{"formula": "CGe3", "sg": "R-3m", "xc": "PBEsol", "formation energy from the elements [eV atom⁻¹]": 0.54}
{"formula": "AgAuO2", "sg": "Pmmm", "xc": "r²SCAN", "density of states within about 0.2 eV of the Fermi energy [states/eV per atom]": 0.212, "avg. Fermi velocity vF [10⁵ m/s]": 3.017}
{"formula": "cubic CaGeO3 perovskite", "xc": "HISS", "wavenumber of the lowest-lying optical phonon at the Brillouin zone centre (negative if imaginary) [cm^-1]": 143.9}
{"formula": "Be4IrGa", "sg": "F-43m", "xc": "PBEsol", "Hill-averaged Poisson ratio": 0.206, "vL (polycrystal) [km/s]": 6.563, "polycrystalline shear wave velocity [km/s]": 3.993, "elastic Debye temperature θD [K]": 620.8}
{"formula": "CsCu4RbS8V2", "sg": "Pm", "xc": "r2SCAN+rVV10+SOC", "formation energy from the elements [eV atom⁻¹]": -1.05}
{"formula": "antiperovskite Co4N", "case": "-1% axial strain in the [111] direction", "xc": "r²SCAN", "atomic volume [Å3/atom]": 10.1}
{"formula": "CrNi8V", "sg": "P4/m", "case": "+2.4% equibiaxial strain in (001)", "xc": "optB88-vdW", "density of states within about 0.2 eV of the Fermi energy [states/eV per atom]": 1.320, "energy relative to the unstrained structure [meV/atom]": 9.078, "average in-plane normal stress (+ tensile, − compressive) [GPa]": 4.983}
{"formula": "N3NbTa2", "sg": "Amm2", "xc": "PBEsol+DMFT", "max. long-lived d moment (PM state) [Bohr magnetons]": 0.000, "largest instantaneous d-shell magnetic moment [Bohr magnetons]": 1.569, "QP mass enhancement": 1.030}
{"formula": "AsGa6Sb5", "sg": "P3m1", "xc": "PBEsol", "atomic volume [Å3/atom]": 27.6}
{"formula": "MoPt4W", "sg": "P4/mmm", "case": "+2.4% [001] uniaxial strain, lateral dimensions fixed", "xc": "r²SCAN", "density of states within about 0.2 eV of the Fermi energy [states/eV per atom]": 0.647, "energy relative to the unstrained structure [meV/atom]": 11.00, "applied uniaxial stress (σ > 0 for tension) [GPa]": 9.353}
{"formula": "GaPSr", "sg": "P4/nmm", "case": "in the unit cell of SrSnP", "xc": "MACE-MPA-0 (machine-learned potential)", "wavenumber of the lowest-lying optical phonon at the Brillouin zone centre (negative if imaginary) [cm^-1]": -41.35}
{"formula": "IrSi2Ti", "sg": "Pmc21", "xc": "r²SCAN", "density of states within about 0.2 eV of the Fermi energy [states/eV per atom]": 0.559}